According to r2SCAN meta-GGA, TaRuGe [Pnma, no. 62] has a density of 12.82 g/cm³, an energy above competing phases of 48 meV/atom, a cohesive energy of 6.42 eV/atom and a states at Fermi level of 0.66 per eV per atom.

According to r2SCAN meta-GGA, hafnium pyroarsenate [R$\bar{3}$, no. 148] has a density of 4.31 g/cm³, an energy above competing phases of 28 meV/atom and a cohesive energy of 5.25 eV/atom.

At the r2SCAN meta-GGA level, RbTaO3 [Amm2] (remark: without LO-TO splitting) shows a highest zone-center phonon frequency of 538 cm-1.

At the r2SCAN meta-GGA level, Ba7B16O31 [P1] shows a volume of 13.9 Å³/atom.